rVV10 predicts that TiAsPO6F2 (No. 156) (remark: doubtful: the cell and its end members may not have kept one structure) has an alloy formation enthalpy from the P-3m1 parent compounds TiP2O6F2 and TiAs2O6F2 of 8.264 meV per atom.